Calculations on the gas-phase oxidative addition of HCl to RuCl₄ to form RuHCl₅ with ωB97X-D3(BJ) (remark: a ground state's spin is unsure; spin-contaminated; a species has a lower, rearranged form) yield a reaction entropy at 298 K and 1 bar of -122.7 J/(mol K) and a zero-point contribution to the reaction enthalpy of 6.0 kJ/mol. Calculations on the (O_P–Cd_Ga) defect complex in zinc-blende GaP (space group F4̄3m) (charge state -2) with r2SCAN yield a Bader charge of P (mean over 2 atoms 4.3 Å from the defect's centre) of -0.81 e, a Bader charge of P (mean over 2 atoms 4.4 Å from the defect's centre) of -0.81 e, a Bader charge of Ga (one atom 4.4 Å from the defect's centre) of 0.80 e and a Bader charge of Ga (mean over 2 atoms 4.5 Å from the defect's centre) of 0.79 e. Calculations on the vapor-phase conversion of Al(C₂H₅)Cl₂ and Zn(C₂H₅)₂ into Al(C₂H₅)₂Cl and Zn(C₂H₅)Cl by exchange of ligands with collision-limit rate theory on CCSD(T)//ωB97X-D3(BJ) (remark: not checked against measurements; no saddle was found, and the real rate may be far lower) yield a log10 of an upper bound on the rate constant in cm³ molecule⁻¹ s⁻¹ (100 °C, high-pressure limit) of -10.3, a log10 of an upper bound on the rate constant in cm³ molecule⁻¹ s⁻¹ (200 °C, high-pressure limit) of -10.3, a log10 of an upper bound on the rate constant in cm³ molecule⁻¹ s⁻¹ (300 °C, high-pressure limit) of -10.2 and a log10 of an upper bound on the rate constant in cm³ molecule⁻¹ s⁻¹ (400 °C, high-pressure limit) of -10.2. Calculations on outward diffusion of N at the Cu(110) surface (1.8 N atoms/nm², from its most stable site up to 2.15 Å deep to that on the surface) with r2SCAN+rVV10 on rescaled rev-vdW-DF2 geometries (remark: the same calculation in rev-vdW-DF2 missed its lab check; a host atom moved far off its site) yield an overall barrier (without zero-point energy) of 0.02 eV. With binary-encounter-Bethe (BEB) theory on G0W0 levels//ωB97X-D3(BJ), we obtain for gaseous SiH2(CF3) (name: dihydrido(trifluoromethyl)silicon) (remark: not checked against measurements) an electron-impact ionization rate coefficient (Maxwellian electrons, kT = 2 eV) of 1.3e-16 m³/s, an electron-impact ionization rate coefficient (Maxwellian electrons, kT = 3 eV) of 1.1e-15 m³/s, an electron-impact ionization rate coefficient (Maxwellian electrons, kT = 5 eV) of 8.2e-15 m³/s and an electron-impact ionization rate coefficient (Maxwellian electrons, kT = 10 eV) of 4.9e-14 m³/s. With HISS, we obtain for Au on Si's site near the interface of pseudomorphic Si0.75Ge0.25 on Si(001) (2.0 Å into Si from interface 1, 4-fold Si-coordinated site) (remark: one site in one model; one charge is only metastable) a transition level above valence band of Si0.75Ge0.25 (+2/+1) of -0.33 eV. Calculations on the (Lu_Hf–Lu_Hf) defect complex in monoclinic HfO₂ (space group P2₁/c) (spin magnetic moments of 1 and 0 μB in charge states +1 and 0, respectively) with HISS (remark: the host also self-traps holes; from an extrapolated curve; such barriers missed their lab check, and real ones can be far lower) yield a classical capture barrier from the configuration-coordinate curves (hole capture at charge 0) of 0.03 eV and a Marcus capture barrier (hole capture at charge 0) of 0.03 eV. With RPBE//rev-vdW-DF2, we obtain for an adlayer of Cp on Al-terminated D023-ZrAl3(110) (2.45 nm² cell) (remark: not checked against measurements) a mean formation energy per adsorbate (0.4 per nm², against CH4(g) and H2(g)) of 6.13 eV, a mean formation energy per adsorbate (0.8 per nm², against CH4(g) and H2(g)) of 6.14 eV, a mean formation energy per adsorbate (2.0 per nm², against CH4(g) and H2(g)) of 6.26 eV, a mean formation energy per adsorbate (2.4 per nm², against CH4(g) and H2(g)) of 6.37 eV, a mean formation energy per adsorbate (2.9 per nm², against CH4(g) and H2(g)) of 6.45 eV and a mean formation energy per adsorbate (3.3 per nm², against CH4(g) and H2(g)) of 6.59 eV.